Calculated properties

Within r²SCAN on HSE06 geometries, a hydrogen interstitial adjacent to an indium vacancy in monoclinic ZnGaInO₄ in P2/m (Ga and Zn ordered in rows, charge -1, spin 1/2, on the In site with 6 O at a mean 2.19 Å, about Cs symmetry, nucleus: In with 6 O at 2.10 to 2.27 Å, 2.23 Å from the atom with the most spin, mean of 2 alike) (remark: the isotropic part lacks core polarization) is found to have an A_iso(¹¹⁵In) of -79.2 MHz and an axial hyperfine parameter b for indium-115 (with A∥ = a + 2b) of -2.38 MHz.